{"compound": "slab model of the tetragonal Hf0.5Zr0.5O2 (110) surface (P42/nmc, free-standing, 6 cation layers)", "system": "indexed with a = 3.6 Å, b = 3.6 Å, c = 5.2 Å, alternating Hf/Zr layers, coverage of 1 H2O per 26 Å² surface cell on each side", "method": "r2SCAN+rVV10", "remark": "the same calculation in HSE06 missed its lab check; it may have no barrier to the lower form; sensitive to the arrangement of H; only metastable; the k-mesh can miss a band edge", "depth of the bulk valence band maximum below the average of the two surface vacuum levels [eV]": 7.19}
{"compound": "a free-standing (011) film of 4 cation layers cut from polar orthorhombic (Pmn21) HfO2", "system": "indexed on a 3.4 × 5.1 × 3.8 Å cell, bare, faces named by its polarization as cut", "method": "one-shot HSE06 on r2SCAN+rVV10 orbitals and geometries", "remark": "not checked against measurements; the film left that phase as it relaxed, and what it became depends on the search; the k-mesh can miss a band edge", "ionization potential E_vac − E_VBM at the positively polarized surface [eV]": 7.55, "ionization energy of the negative polar surface [eV]": 7.55, "electron affinity (EA) on the face with positive polarisation charge [eV]": 1.97, "EA (negative polar face) [eV]": 1.97, "computed Eg (counting any surface states) [eV]": 5.58}
{"compound": "free-standing (001) slab of monoclinic (P21/c) ZrO2 with 6 cation layers", "system": "biaxial strain ε = -3%, bare surfaces", "method": "r2SCAN+rVV10", "remark": "not checked against measurements; the k-mesh can miss a band edge", "mean IE of the two faces [eV]": 7.66, "depth of the conduction band minimum below the vacuum level, averaged over both faces [eV]": 3.54, "computed Eg (counting any surface states) [eV]": 4.12}